amorphous SiO2 with 4.1 OH per nm², band of the Mo-Cl stretch of Cl bonded to Mo (mixed with the Mo-O stretch of OH bonded to Mo and Si; 2 modes per cell) at the reacting site before the step O-H* + O-MoCl4* → (O)2MoCl3* + HCl (earlier: MoCl5 binds at O-H and loses Cl as HCl), 1.5 nm² cell; r2SCAN+rVV10 (remark: such values missed their lab check in r2SCAN+rVV10; one small patch, and a learned potential made the glass; less sure, as it couples to atoms that were held); ν̃_harm of the band's lowest-wavenumber component 414 1/cm; harmonic wavenumber of the highest mode in the band 426 1/cm